Computed values

Compound; Symmetry; Case; Method; Result
half-Heusler TiRhSb; -; (1 1 0) facet, d_slab = 4.3 Å; DFT (r2SCAN); "average nearest-neighbor distance ⟨dNN⟩ 2.418 Å; extent of the slab's atomic coordinates along the surface normal 2.683 Å; shortest interatomic distance d_min 2.291 Å"
MgCo₄Ga₃; R-3m, rhombohedral; -; DFT (r2SCAN); D(E) averaged from about 0.4 eV below to about 0.4 eV above EF 0.370 states/eV per atom